Computed values

compound, space group, method, calculated energy gap [eV]
rhombohedral yttrium scandium aluminum nitride YScAl₂N₄, "R3m, #160", HISS, 1.86